Computed values

ZnN2H4Se (space group P21) (on the lattice of ZnN2H4Te) was studied in HSE06@PBE, where its theoretical smallest direct gap equals 3.229 eV. Within r²SCAN+rVV10, KMnBi (space group #129) is found to have a theoretical smallest direct gap of 0.935 eV. GeBi2Sb2Te7 (space group #164) was studied in MS2, where its theoretical smallest direct gap equals 0.255 eV. Ga8SeS7 (space group #156) (P = 2 GPa) was studied in HSE06@PBE, where its theoretical smallest direct gap equals 2.443 eV. Within HSE06@PBE, Li2TaNbO6 (space group #148) (+2.4% (0001) biaxial strain) is found to have a theoretical smallest direct gap of 4.782 eV. cubic spinel ZnIn2O4 (+2% [111] uniaxial strain) was studied in HSE06@PBE, where its theoretical smallest direct gap equals 2.582 eV. GeSi3C4 (space group P3m1) (-0.5% biaxial strain in the (0001) plane) was studied in HSE06@PBE, where its theoretical smallest direct gap equals 4.381 eV. Within HSE06, Ge2BiSbSe5 (space group R3m) (remark: doubtful: the step to a band edge, which was taken from another method's bands, may not hold here) is found to have a theoretical smallest direct gap of 0.248 eV. MgZn2S2Se (space group #156) (P = 3 GPa) was studied in PBE, where its theoretical smallest direct gap equals 1.872 eV. Within GW (G0W0@PBE), cubic K3Sb (space group Fm-3m) is found to have a theoretical smallest direct gap of 1.588 eV. Experimentally, it has a band gap of 1.4 eV (cubic, p-type photocathode). A freestanding sheet of NbWReS6 (uniaxially strained in-plane by -1%, normal to a shortest lattice vector) was studied in PBE, where its theoretical smallest direct gap equals 1.396 eV. Within HSE06@PBE, wurtzite MgTe (space group #186) (+1.5% (0001) biaxial strain) is found to have a theoretical smallest direct gap of 2.960 eV. Experiment gives unstrained MgTe (β, wurtzite, P63mc) a band gap of 3.49 eV (direct). o-HfO2 (space group #29) was studied in HSE06, where its theoretical smallest direct gap equals 6.244 eV. As measured, HfO2 (phase not stated) has a smallest direct gap of 5.9 eV. A freestanding sheet of AsSbSe2Te was studied in PBE, where its theoretical smallest direct gap equals 0.912 eV. Within HSE06@PBE, BaPbZr2O6 (space group P4/mmm) (+1.6% uniaxial strain along [001]) is found to have a theoretical smallest direct gap of 4.724 eV. Within HSE06@PBE, TaNbSe5 (space group #31) is found to have a theoretical smallest direct gap of 1.565 eV.